First-principles data

compound & case & method & remark & result \\
\hline
gaseous AsI & name: arsenic monoiodide & ωB97M-V//ωB97X-D3(BJ) & not checked against measurements; probably a little low, as the bonds to iodine come out too short & electron affinity at the fixed neutral geometry 1.41 eV; vertical electron detachment energy of the anion 1.57 eV \\
gaseous (CF3CO)2O & name: trifluoroacetic anhydride & B2GP-PLYP-D3(BJ)//ωB97X-D3(BJ) & not checked against measurements & electron affinity at the fixed neutral geometry 0.50 eV; vertical electron detachment energy of the anion 2.69 eV \\
gaseous AsN & name: arsenic mononitride & CCSD(T)//ωB97X-D3(BJ) & not checked against measurements & electron affinity at the fixed neutral geometry 0.14 eV; adiabatic electron affinity (AEA) 0.33 eV; vertical electron detachment energy of the anion 0.32 eV \\
gaseous GeBr2I2 & name: dibromodiiodogermane & ωB97M-V//ωB97X-D3(BJ) & not checked against measurements; probably a little low, as the bonds to iodine come out too short & electron affinity at the fixed neutral geometry 1.55 eV; vertical electron detachment energy of the anion 3.30 eV \\
gaseous MnO2 & name: manganese dioxide & ωB97M-V//ωB97X-D3(BJ) & not checked against measurements & electron affinity at the fixed neutral geometry 2.25 eV; adiabatic electron affinity (AEA) 2.54 eV \\
gaseous SnCl3I & name: trichloroiodotin & r²SCAN-D4//ωB97X-D3(BJ) & not checked against measurements; probably a little low, as the bonds to iodine come out too short & electron affinity at the fixed neutral geometry 1.56 eV; vertical electron detachment energy of the anion 3.52 eV \\
gaseous AlH2Cl & name: chlorodihydridoaluminium & PBE0-D3(BJ)//ωB97X-D3(BJ) & not checked against measurements & electron affinity at the fixed neutral geometry 0.23 eV; adiabatic electron affinity (AEA) 0.72 eV; vertical electron detachment energy of the anion 1.57 eV \\
gaseous OsI2 & name: osmium diiodide & r²SCAN-D4//ωB97X-D3(BJ) & not checked against measurements; probably a little low, as the bonds to iodine come out too short & electron affinity at the fixed neutral geometry 2.78 eV; vertical electron detachment energy of the anion 2.83 eV \\
gaseous GeHI & name: iodogermylene & PBE0-D3(BJ)//ωB97X-D3(BJ) & not checked against measurements; probably a little low, as the bonds to iodine come out too short & electron affinity at the fixed neutral geometry 1.39 eV; vertical electron detachment energy of the anion 1.64 eV \\
gaseous Co(CO)2 & name: dicarbonylcobalt & B2GP-PLYP-D3(BJ)//ωB97X-D3(BJ) & not checked against measurements; the double hybrid and the other functionals disagree; spin-contaminated & electron affinity at the fixed neutral geometry -0.65 eV \\
gaseous MgO & name: magnesium monoxide & PBE0-D3(BJ)//ωB97X-D3(BJ) & not checked against measurements; not a one-electron transition, so may not be a spectrum's first strong band & electron affinity at the fixed neutral geometry 1.61 eV \\
gaseous ScI2 & name: scandium diiodide & CCSD(T)//ωB97X-D3(BJ) & not checked against measurements; not a one-electron transition, so may not be a spectrum's first strong band; probably a little low, as the bonds to iodine come out too short & electron affinity at the fixed neutral geometry 1.80 eV; vertical electron detachment energy of the anion 1.79 eV \\
gaseous SnI4 & name: tin tetraiodide & ωB97M-V//ωB97X-D3(BJ) & not checked against measurements; probably a little low, as the bonds to iodine come out too short & electron affinity at the fixed neutral geometry 1.76 eV; vertical electron detachment energy of the anion 2.97 eV \\
gaseous Ni(CO) & name: carbonylnickel & ωB97M-V//ωB97X-D3(BJ) & not checked against measurements & electron affinity at the fixed neutral geometry 0.34 eV; vertical electron detachment energy of the anion 0.39 eV \\
gaseous MoCl(OEt) & name: chloro(ethoxo)molybdenum & B2GP-PLYP-D3(BJ)//ωB97X-D3(BJ) & not checked against measurements; spin-contaminated & electron affinity at the fixed neutral geometry 0.72 eV \\
gaseous SnH2I2 & name: dihydridodiiodotin & ωB97M-V//ωB97X-D3(BJ) & not checked against measurements; probably a little low, as the bonds to iodine come out too short & electron affinity at the fixed neutral geometry 0.34 eV; vertical electron detachment energy of the anion 2.88 eV \\
gaseous PdI & name: palladium monoiodide & CCSD(T)//ωB97X-D3(BJ) & not checked against measurements; includes a large, rough spin-orbit shift; probably a little low, as the bonds to iodine come out too short & electron affinity at the fixed neutral geometry 2.32 eV; vertical electron detachment energy of the anion 2.33 eV \\
gaseous SiBrI & name: bromoiodosilylene & B2GP-PLYP-D3(BJ)//ωB97X-D3(BJ) & not checked against measurements & electron affinity at the fixed neutral geometry 1.31 eV; adiabatic electron affinity (AEA) 1.60 eV; vertical electron detachment energy of the anion 1.72 eV \\
gaseous BH2Br & name: bromoborane & ωB97M-V//ωB97X-D3(BJ) & not checked against measurements & electron affinity at the fixed neutral geometry 0.01 eV; adiabatic electron affinity (AEA) 0.21 eV; vertical electron detachment energy of the anion 0.76 eV \\
gaseous CuHCl & name: chlorohydridocopper & B2GP-PLYP-D3(BJ)//ωB97X-D3(BJ) & not checked against measurements; the double hybrid and the other functionals disagree & electron affinity at the fixed neutral geometry 4.06 eV; adiabatic electron affinity (AEA) 4.05 eV; vertical electron detachment energy of the anion 4.12 eV \\
gaseous Pd(allyl) & name: (allyl)palladium & r²SCAN-D4//ωB97X-D3(BJ) & not checked against measurements; lacks the spin-orbit correction & electron affinity at the fixed neutral geometry 0.45 eV \\
gaseous Ta(NEtMe) & name: (ethylmethylamido)tantalum & r²SCAN-D4//ωB97X-D3(BJ) & not checked against measurements & electron affinity at the fixed neutral geometry 0.17 eV; adiabatic electron affinity (AEA) 0.22 eV; vertical electron detachment energy of the anion 0.29 eV \\
gaseous MoOI2 & name: diiodooxomolybdenum & B2GP-PLYP-D3(BJ)//ωB97X-D3(BJ) & not checked against measurements; probably a little low, as the bonds to iodine come out too short & electron affinity at the fixed neutral geometry 2.11 eV; vertical electron detachment energy of the anion 2.24 eV \\
gaseous CClI & name: chloroiodomethylene & PBE0-D3(BJ)//ωB97X-D3(BJ) & not checked against measurements & electron affinity at the fixed neutral geometry 1.72 eV; adiabatic electron affinity (AEA) 2.05 eV; vertical electron detachment energy of the anion 2.32 eV \\